DFT results

Crystal, Space group, System, Theory, Remark, Result
Bi adatom on free-standing single-layer hexagonal BN with a four-atom vacancy (one N plus its three nearest neighbours) whose 6 rim atoms are singly H-terminated, -, "as adsorbed, periodic sheet model with 74 atoms", HSE06+rVV10 on r²SCAN+rVV10 geometries, -, E_HOMO vs. vacuum level on the side with the atom -5.87 eV; LUMO energy relative to the vacuum level on the atom's side -3.25 eV
"hydroxylated monoclinic HfO2(-111), with 2.3 terminal OH and 2.3 bridging OH per nm²", -, "band of the O-H stretch of hydrogen-bonded OH bonded to two Hf (2 modes per cell) at the reacting site before the step O-H* + Hf(OMe)4 → O-Hf(OMe)3* + MeOH, 1.3 nm² cell", DFT (PBEsol), such values missed their lab check in r2SCAN+rVV10, harmonic band position averaged over modes with intensities as weights 2684 1/cm
inner-site Cl_N defect in an isolated MoSi2N4 monolayer, -, -, hybrid DFT (HSE06), not checked against measurements, formation energy when neutral (from Cl2 gas and N2 gas) 4.07 eV
"hydrogenated silicon-rich silicon nitride (SRN, a-SiN:H, H atomic fraction 13%) represented by Si52N56H16", -, "reaction Si-Si + H2O → Si-OH + H-Si of one molecule with one Si-Si bond, at one 2.37 Å bond picked for a low product, with the attacked Si bonded to 3 N and 1 Si, and the leaving Si to 3 N and 1 Si at angles of 98°, 98° and 117° to the bond", rev-vdW-DF2 on r²SCAN+rVV10 geometries, not checked against measurements; the glass is a bond-switching model, initial-state energy (molecule next to the bond) referenced to the free gas and the bare glass 0.54 eV
a-InGaZnO (In:Ga:Zn = 3:1:2), -, "Zn atom (bonded to 4 O at 1.98 to 2.14 Å), no defects, quench #3", r²SCAN with semicore states, such values missed their lab check; a learned potential made the glass, ⁶⁷Zn NQCC (C_Q) 33.3 MHz
α-W, -, Be_W, DFT (PBEsol), this method missed its lab check, "one third of the trace of the isotropic elastic dipole tensor, Tr(P)/3 (positive if the defect expands the lattice) -9.3 eV"
antiparallel bilayer of MoS2 in AbA CbC stacking, -, "registry given bottom first, anions in caps", r²SCAN+rVV10, not checked against measurements, energy difference ΔE with respect to the AbA BaB stacking order 15.14 meV per unit cell
MoSi2, I4/mmm, Al interstitial migration, RPBE on r²SCAN geometries, not checked against measurements; may not be converged with the cell's size, "solution energy at the highest saddle point, relative to bulk Al 5.75 eV"
single gas-phase pair of neutral Mg and Ge atoms, -, "lowest-energy electronic solution found, vs. two non-interacting atoms", scalar-relativistic CCSD(T), not checked against measurements, energy relative to the separated atoms at R = 0.2 Å 7350.6 eV; energy relative to the separated atoms at R = 0.25 Å 4651.2 eV; energy relative to the separated atoms at R = 0.3 Å 3044.7 eV; energy relative to the separated atoms at R = 0.35 Å 2064.4 eV; energy relative to the separated atoms at R = 0.4 Å 1441.3 eV; energy relative to the separated atoms at R = 0.45 Å 1036.4 eV
NiSi2, Fm-3m, Be on Ni's site, DFT (r2SCAN), not checked against measurements, "one third of the trace of the isotropic elastic dipole tensor, Tr(P)/3 (positive if the defect expands the lattice) 1.6 eV"
clean Si0.75Ge0.25(001)-(2×1) with a_in-plane = a_Si (ε = −1.0%), -, "reaction PH3(g) → PH2* + H* (dissociative adsorption) at the two atoms of one dimer (bare Si and bare Si), periodic surface cell, 2.36 nm²", transition-state theory on HSE06-D3(BJ)//r²SCAN+rVV10, r2SCAN+rVV10 missed its lab check on barriers; one random arrangement of the alloy, "log₁₀ of the rate of crossing the barrier from the gas, per free site, in s⁻¹, at p = 1 Torr and T = 1000 °C 4.5; log10[k(400 °C)/s⁻¹], starting from the adsorbed state 5.9; log10[k(600 °C)/s⁻¹], starting from the adsorbed state 7.4; log10[k(800 °C)/s⁻¹], starting from the adsorbed state 8.4; log10[k(1000 °C)/s⁻¹], starting from the adsorbed state 9.1"
a-SiO2 surface at a coverage of 4.1 OH/nm², -, "band of the O-H stretch of hydrogen-bonded OH bonded to Si (one mode per cell) at the reacting site before the step O-H* + Si(nPr)(OMe)3 → O-Si(nPr)(OMe)2* + MeOH, supercell cross-section 1.5 nm²", DFT (PBEsol), "such values missed their lab check in r2SCAN+rVV10; one small patch, and a learned potential made the glass", harmonic wavenumber 3359 1/cm